Relaxed structures from a DFT study of an α-In2Se3-type monolayer of In2S3; at -4% biaxial strain

They can include metastable forms, forms that only their symmetry keeps from distorting, and reference structures, such as a clean host or a free molecule. Many lattices were held, and may come from another functional.

A free-standing sheet (2 In and 3 S atoms), relaxed in r2SCAN+rVV10:
5
Lattice="3.2171 -1.8574 0 3.2171 1.8574 0 0 0 21" pbc="T T F"
S 5.188 -0.034 7.413
In 0.897 -0.047 8.681
S 2.813 0.109 10.5
In 5.208 -0.01 12.319
S 0.907 -0.018 13.587

A free-standing sheet (2 In and 3 S atoms), relaxed in r2SCAN+rVV10 while held at one point of the path of reversal:
5
Lattice="3.2171 -1.8574 0 3.2171 1.8574 0 0 0 21" pbc="T T F"
S 5.181 -0.051 7.418
In 0.898 -0.066 8.688
S 2.885 0.177 10.505
In 5.168 -0.027 12.322
S 0.881 -0.033 13.59

A free-standing sheet (2 In and 3 S atoms), relaxed in r2SCAN:
5
Lattice="3.233 -1.8666 0 3.233 1.8666 0 0 0 21" pbc="T T F"
S 5.222 -0.039 7.412
In 0.908 -0.058 8.671
S 2.791 0.131 10.5
In 5.246 -0.011 12.329
S 0.92 -0.023 13.588

A free-standing sheet (2 In and 3 S atoms), relaxed in r2SCAN while held at one point of the path of reversal:
5
Lattice="3.233 -1.8666 0 3.233 1.8666 0 0 0 21" pbc="T T F"
S 5.214 -0.056 7.417
In 0.911 -0.077 8.678
S 2.86 0.198 10.505
In 5.207 -0.027 12.333
S 0.896 -0.038 13.591

A free-standing sheet (2 In and 3 S atoms), relaxed in PBEsol:
5
Lattice="3.2098 -1.8532 0 3.2098 1.8532 0 0 0 21" pbc="T T F"
S 5.178 -0.038 7.417
In 0.895 -0.053 8.692
S 2.797 0.115 10.5
In 5.2 -0.007 12.308
S 0.91 -0.018 13.583

A free-standing sheet (2 In and 3 S atoms), relaxed in LDA:
5
Lattice="3.1802 -1.8361 0 3.1802 1.8361 0 0 0 21" pbc="T T F"
S 5.126 -0.033 7.437
In 0.883 -0.045 8.711
S 2.791 0.102 10.5
In 5.145 -0.007 12.289
S 0.896 -0.016 13.563

A free-standing sheet (2 In and 3 S atoms), relaxed in LDA while held at one point of the path of reversal:
5
Lattice="3.1802 -1.8361 0 3.1802 1.8361 0 0 0 21" pbc="T T F"
S 5.119 -0.049 7.442
In 0.885 -0.062 8.717
S 2.865 0.169 10.506
In 5.104 -0.026 12.293
S 0.868 -0.032 13.566
